crystal, system, functional, remark, result
antipolar orthorhombic (Pbca) HfO2 where Mo fills 12.5% and charge-compensating vacancies fill 6.25% of the cation sites, "zero pressure, one Hf26Mo4O64 SQS", PBEsol, not checked against measurements, energy relative to the polar Pca21 phase 7.4 meV per formula unit
pair of neutral He and Nb atoms in vacuum, "lowest state found, E_int/V_nn, with V_nn the nuclear repulsion energy", scalar-relativistic r²SCAN, not checked against measurements, screening function (0.07 Å apart) 0.578; screening function (0.1 Å apart) 0.482; screening function (0.125 Å apart) 0.418; screening function (0.15 Å apart) 0.363; screening function (0.2 Å apart) 0.282; screening function (0.25 Å apart) 0.227
"Ca:HfO2 in the antipolar Pbca phase, 3.12 cation% Ca, with compensating V_O on 1.56% of O sites", "zero pressure, one Hf31CaO63 SQS", LDA, not checked against measurements, energy relative to the polar Pca21 phase -16.2 meV per formula unit
"amorphous multicomponent oxide with In, Ga and Zn cations in a mole ratio of 1:1:2", "Zn atom (bonded to 4 O; 3.53 Å from the defect) at an O vacancy holding one H (charge +1; as H on metal; the missing O was bonded to 1 In, 1 Ga and 2 Zn; nearest metals Zn at 2.0 Å, Zn at 2.0 Å, In at 2.2 Å, Ga at 2.5 Å and Zn at 3.4 Å)", LAK on r²SCAN geometries, such values missed their lab check; a learned potential made the glass, quadrupole coupling C_Q of ⁶⁷Zn 18.6 MHz